DFT results

* CuMg2GaS4 [Pmn2_1]: DFT (r2SCAN) net magnetic moment μ 0.00 μ_B/atom
* Sr3As4 [Fdd2]: Boltzmann equation in r2SCAN Wigner coherence term as a fraction of the total lattice thermal conductivity at 300 K (r2SCAN, Boltzmann transport) 9.11 %, κph anisotropy ratio (max/min, 300 K, r2SCAN-BTE) 1.11, smallest eigenvalue of the κL tensor at 300 K (r2SCAN-BTE) 1.56 W/m-K, mean relative phonon linewidth at 300 K (BTE, r2SCAN) 1.78 %, direction-averaged lattice contribution to the thermal conductivity at 300 K from Boltzmann transport theory at the r2SCAN level 1.63 W/m-K
* SrTiN2 [P4/nmm]: BSE on r2SCAN N K-edge XLD 1.44 Mb, BSE depth of the lowest-energy N K-edge XAS peak below the CBM -1.1 eV
* KCuTe [P6_3/mmc]: hybrid DFT (HSE06) net magnetic moment μ 0.00 μ_B/atom
* BiCoTeO6 [P-31c]: DFT (r2SCAN) atomic volume 12.4 Å3/atom
* CuSeO4 [Pnma]: DFT (r2SCAN) atomic volume 12.4 Å3/atom
* Ga2BP3O12 [P6_3/m]: r2SCANh (remark: without LO-TO splitting) highest optical phonon frequency at Γ 1430 cm-1
* Tb2Rh6Si [Fm-3m]: Meep, on r2SCAN polarization extinction ratio (PER) of the wire grid at 365 nm 28.0 dB, optical transmission through the wire-grid polarizer (WGP) at 365 nm 66 %
* RbTbTe2 [R-3m], (10-14) surface: DFT (r2SCAN) (remark: 4f levels left out) IP 4.63 eV
* VCrC [P2_12_12]: DFT (r2SCAN) (remark: the magnetic order is undecided) maximum local magnetic moment 0.71 μB, μ0M 0.00 T, unsigned degree of spin polarisation at EF 0.00 %, energetic preference for ferromagnetism over the lowest-lying alternative ordering -3 meV per magnetic atom
* MgBe2As2 [P-3m1], gap: G0W0, wavelength: 365, pitch: 164, height: 292: r2SCAN with the gap of G₀W₀@r2SCAN, with independent particles film RI at 365 nm 3.81, k_film(365 nm) 0.00
* BaTiOF4 [Pbcn]: hybrid DFT (HSE06) computed Eg (direct) 5.06 eV, computed SOC-corrected band gap 5.06 eV, mass density 4.18 g/cm3, energy relative to competing phases 50 meV per atom